compound & symmetry & theory & remark & formation energy [eV atom⁻¹] \\
\hline
cubic TiRhAs & F-43m & PET-OMat-S (machine-learned potential) & - & -0.88 \\
tetragonal BaSrNi2Si2 & P4mm & PBEsol & - & -0.53 \\
Cd2HgCu2S5 & R3m & MACE-MPA-0 (machine-learned potential) & - & -0.28 \\
trigonal TlGeGaF6 & P3 & PBEsol & - & -2.23 \\
hexagonal Nb2Si & P63/mmc & HSE06 & doubtful: it includes the strain energy of another functional's geometry & -0.42 \\
AuGaTe2 & I-42d & LDA & doubtful: it includes the strain energy of another functional's geometry & -0.13 \\
CsCdGaCl6 & P312 & MACE-MPA-0+D3(BJ) (machine-learned potential) & - & -1.53 \\
RbCrS2 & R3m & r2SCAN & - & -1.23 \\
tetragonal CaSnS2 & P4/mmm & r2SCAN & - & -1.43 \\
orthorhombic ZrTaSi2Te2 & Imma & SevenNet-l3i5 (machine-learned potential) & doubtful: it includes the strain energy of another functional's geometry & -0.61 \\
HfPdNiAl & F-43m & TPSS & - & -0.69 \\
cubic HfAu2Al & Fm-3m & N12 & - & -0.44 \\
tetragonal Ta2Ir & I4/mmm & r2SCAN+D3(BJ)+SOC & - & -0.38 \\
trigonal C5Ge4Si3 & P3m1 & r2SCAN+SOC & - & 0.63 \\
Ga5PAs4 & I-4 & r2SCAN & - & -0.47 \\
rhombohedral MgCdSTe & R3m & PBEsol & - & -0.78 \\
Ni3Au3Pd2 & C222 & vdW-DF-cx & doubtful: it includes the strain energy of another functional's geometry & 0.10 \\
MnAgAu2S4 & I-42m & PBEsol & - & -0.11 \\
trigonal KCdTlCl6 & P312 & PBEsol & - & -1.19 \\
tetragonal Li2BeZnSb2 & P-4m2 & LDA & doubtful: it includes the strain energy of another functional's geometry & -0.26 \\
tetragonal VPtAl2 & P4/mmm & PBEsol & - & -0.61 \\
tetragonal BaRh2GaAs & I4mm & optB88-vdW & - & -0.71 \\
rhombohedral Zr2CrZn3 & R-3m & PBEsol & - & -0.15 \\
rhombohedral InGa2B2P5 & R3m & PET-OMAD-S (machine-learned potential) & - & -0.07 \\